ωB97M-V//ωB97X-D3(BJ) predicts that gaseous ZnMe(NHMe2) (name: (dimethylamine)(methyl)zinc) (remark: not checked against measurements) has an adiabatic ionization potential of 4.74 eV.
ωB97M-V//ωB97X-D3(BJ) predicts that gaseous Hf(GeH3)Cl2 (name: dichloro(germyl)hafnium) (remark: not checked against measurements) has an adiabatic ionization potential of 7.37 eV.
ωB97M-V//ωB97X-D3(BJ) gives gaseous CuMe2 (name: dimethylcopper) (remark: not checked against measurements) an AIE (cation rearranges) of 6.33 eV.
PBE0-D3(BJ)//ωB97X-D3(BJ) gives gaseous Co(CO)4 (name: tetracarbonylcobalt) (remark: a ground state's spin is unsure) an adiabatic ionization potential of 7.42 eV.
r2SCAN-D4//ωB97X-D3(BJ) gives gaseous GaMe2Br (name: bromodimethylgallium) (remark: not checked against measurements) an adiabatic ionization potential of 9.05 eV, an EA (adiabatic) of 0.61 eV and a vertical photodetachment energy of the anion of 1.61 eV.
r2SCAN-D4//ωB97X-D3(BJ) gives gaseous AlCl2(NMe2) (name: dichloro(dimethylamido)aluminium) (remark: not checked against measurements) an adiabatic ionization potential of 8.20 eV, an EA (adiabatic) of 0.83 eV and a vertical photodetachment energy of the anion of 1.83 eV.
PBE0-D3(BJ)//ωB97X-D3(BJ) predicts that gaseous SCl (name: sulfur monochloride) has an adiabatic ionization potential of 9.53 eV.
PBE0-D3(BJ)//ωB97X-D3(BJ) gives gaseous RhF3 (name: rhodium trifluoride) (remark: not checked against measurements; a ground state's spin is unsure) an adiabatic ionization potential of 11.52 eV, an EA (adiabatic) of 3.38 eV and a vertical photodetachment energy of the anion of 3.82 eV.
ωB97M-V//ωB97X-D3(BJ) predicts that gaseous AsMe (name: methylarsenic) has an adiabatic ionization potential of 8.46 eV.
ωB97M-V//ωB97X-D3(BJ) gives gaseous CH3C(CH2)(CH3)NHNH2 (remark: not checked against measurements) an AIE (cation rearranges) of 4.64 eV.
B2GP-PLYP-D3(BJ)//ωB97X-D3(BJ) predicts that gaseous ZrClBr2 (name: dibromochlorozirconium) (remark: not checked against measurements) has an adiabatic ionization potential of 7.67 eV and a vertical electron affinity of 1.30 eV.
PBE0-D3(BJ)//ωB97X-D3(BJ) predicts that gaseous IrClBr2 (name: dibromochloroiridium) (remark: not checked against measurements; a ground state's spin is unsure) has an adiabatic ionization potential of 9.16 eV, an EA (adiabatic) of 3.26 eV and a vertical photodetachment energy of the anion of 3.41 eV.
r2SCAN-D4//ωB97X-D3(BJ) gives gaseous AlCl2(NEt2) (name: dichloro(diethylamido)aluminium) (remark: not checked against measurements) an adiabatic ionization potential of 7.82 eV, an EA (adiabatic) of 0.84 eV and a vertical photodetachment energy of the anion of 1.88 eV.
B2GP-PLYP-D3(BJ)//ωB97X-D3(BJ) gives gaseous Co(O)H (name: hydridooxocobalt) (remark: not checked against measurements) an AIE (cation rearranges) of 6.87 eV, a vertical electron affinity of 1.98 eV, an EA (adiabatic) of 1.98 eV and a vertical photodetachment energy of the anion of 2.73 eV.
r2SCAN-D4//ωB97X-D3(BJ) gives gaseous W(CO)2 (name: dicarbonyltungsten) (remark: not checked against measurements; a ground state's spin is unsure) an adiabatic ionization potential of 7.50 eV.
ωB97M-V//ωB97X-D3(BJ) predicts that gaseous GaO2 (name: gallium dioxide) (remark: not checked against measurements; a ground state's spin is unsure) has an adiabatic ionization potential of 10.28 eV.
B2GP-PLYP-D3(BJ)//ωB97X-D3(BJ) predicts that gaseous V(NEtMe)3 (name: tris(ethylmethylamido)vanadium) (remark: not checked against measurements; spin-contaminated) has an AIE (cation rearranges) of 5.36 eV.
CCSD(T)//ωB97X-D3(BJ) gives gaseous CuCl (name: copper monochloride) (remark: not checked against measurements) an adiabatic ionization potential of 10.14 eV, a vertical electron affinity of 1.31 eV, an EA (adiabatic) of 1.33 eV and a vertical photodetachment energy of the anion of 1.47 eV.
ωB97M-V//ωB97X-D3(BJ) gives gaseous CH3CHSCH2CH3 (remark: not checked against measurements) an adiabatic ionization potential of 6.29 eV.
B2GP-PLYP-D3(BJ)//ωB97X-D3(BJ) predicts that gaseous ReO2Cl (name: chlorodioxorhenium) (remark: not checked against measurements) has an adiabatic ionization potential of 9.72 eV, a vertical electron affinity of 2.01 eV, an EA (adiabatic) of 2.29 eV and a vertical photodetachment energy of the anion of 2.56 eV.
r2SCAN-D4//ωB97X-D3(BJ) predicts that gaseous CFClBrI (name: bromochlorofluoroiodomethane) has an adiabatic ionization potential of 9.49 eV.
r2SCAN-D4//ωB97X-D3(BJ) gives gaseous FeOBr (name: bromooxoiron) (remark: not checked against measurements; the double hybrid and the other functionals disagree) an adiabatic ionization potential of 9.67 eV.
ωB97M-V//ωB97X-D3(BJ) predicts that gaseous FeOCl2 (name: dichlorooxoiron) (remark: not checked against measurements; unsure, as CCSD(T) disagrees) has an AIE (cation rearranges) of 9.94 eV.
B2GP-PLYP-D3(BJ)//ωB97X-D3(BJ) gives gaseous Co(MeCp) (name: (methylcyclopentadienyl)cobalt) (remark: this method's mean absolute error is over its lab check's limit) an adiabatic ionization potential of 6.88 eV.
B2GP-PLYP-D3(BJ)//ωB97X-D3(BJ) predicts that gaseous B2(OH)4 (name: tetrahydroxydiboron) (remark: the ion is at best metastable) has an adiabatic ionization potential of 9.44 eV.
r2SCAN-D4//ωB97X-D3(BJ) predicts that gaseous BMeCl2 (name: dichloro(methyl)borane) has an adiabatic ionization potential of 10.57 eV.
ωB97M-V//ωB97X-D3(BJ) predicts that gaseous C8H23O4Si4 (SMILES [CH2][Si]1(C)O[Si](C)(C)O[Si](C)(C)O[Si](C)(C)O1) (remark: not checked against measurements) has an AIE (cation rearranges) of 5.20 eV.
CCSD(T)//ωB97X-D3(BJ) predicts that gaseous ZnBr2 (name: zinc dibromide) (remark: not checked against measurements) has an adiabatic ionization potential of 10.81 eV, a vertical electron affinity of 0.40 eV, an EA (adiabatic) of 1.15 eV and a vertical photodetachment energy of the anion of 2.37 eV.
B2GP-PLYP-D3(BJ)//ωB97X-D3(BJ) gives gaseous IrCl2Br (name: bromodichloroiridium) (remark: not checked against measurements; a ground state's spin is unsure) an adiabatic ionization potential of 9.28 eV, an EA (adiabatic) of 3.33 eV and a vertical photodetachment energy of the anion of 3.56 eV.
B2GP-PLYP-D3(BJ)//ωB97X-D3(BJ) gives gaseous IrO2Cl (name: chlorodioxoiridium) (remark: not checked against measurements; spin-contaminated) an adiabatic ionization potential of 10.83 eV.
ωB97M-V//ωB97X-D3(BJ) gives gaseous InMe(CH2tBu) (name: methyl(neopentyl)indium) (remark: not checked against measurements) an adiabatic ionization potential of 5.52 eV.
r2SCAN-D4//ωB97X-D3(BJ) predicts that gaseous Os(OH)2 (name: dihydroxoosmium) (remark: not checked against measurements; a ground state's spin is unsure) has an adiabatic ionization potential of 8.02 eV.